1. tetragonal AlSc4N5(110) slab in I4/m, No. 87, 9.8 Å slab: PBEsol mean distance to the nearest neighbour 2.086 Å, distance between the film's outermost nuclei 8.616 Å, shortest distance between two atoms 1.980 Å
2. trigonal ZnHgMgTe3(11-20) slab in P3m1, No. 156, 9.0 Å slab: PBEsol mean distance to the nearest neighbour 2.683 Å, distance between the film's outermost nuclei 7.553 Å, shortest distance between two atoms 2.580 Å
3. Al in Fm-3m, (001) surface, 10.0 Å film: r2SCAN mean distance to the nearest neighbour 2.819 Å, distance between the film's outermost nuclei 8.017 Å, shortest distance between two atoms 2.815 Å
4. thortveitite-type magnesium pyroarsenate(110) slab, 5.1 Å slab: PBEsol mean distance to the nearest neighbour 1.757 Å, distance between the film's outermost nuclei 4.267 Å, shortest distance between two atoms 1.687 Å
5. cubic cadmium sulphide(110) slab in F-43m, No. 216, 8.3 Å slab: PBEsol mean distance to the nearest neighbour 2.472 Å, distance between the film's outermost nuclei 6.555 Å, shortest distance between two atoms 2.457 Å
6. Cu2As in P4/nmm, (001) surface, 5.9 Å film: PBE mean distance to the nearest neighbour 2.588 Å, distance between the film's outermost nuclei 3.734 Å, shortest distance between two atoms 2.546 Å
7. L10 PdPt(110) slab, 13.6 Å slab: PBEsol mean distance to the nearest neighbour 2.719 Å, distance between the film's outermost nuclei 11.79 Å, shortest distance between two atoms 2.677 Å
8. trigonal Sn3HfS8 in P-3m1, No. 164, sheet, 2 ML: r2SCAN+D3(BJ) mean distance to the nearest neighbour 2.563 Å, height between the outermost atoms 8.889 Å, mean spacing of the layers 5.961 Å
9. orthorhombic thallium(I) iodide in Cmcm, No. 63, sheet, 3 ML: rev-vdW-DF2 mean distance to the nearest neighbour 3.313 Å, height between the outermost atoms 16.52 Å, mean spacing of the layers 6.459 Å
10. Na3In2CoO6 in C2/m, (010) surface, 4.7 Å film: r2SCAN mean distance to the nearest neighbour 2.069 Å, distance between the film's outermost nuclei 3.125 Å, shortest distance between two atoms 1.976 Å
11. orthorhombic Ni2CoSi6(100) slab in Immm, No. 71, 3.8 Å slab: PBEsol mean distance to the nearest neighbour 2.288 Å, distance between the film's outermost nuclei 2.063 Å, shortest distance between two atoms 2.282 Å
12. Pd3SeS5, sheet: PBEsol mean distance to the nearest neighbour 2.379 Å, height between the outermost atoms 2.582 Å, lattice constant a 6.112 Å, mean distance from Pd to its 6 nearest neighbours 2.387 Å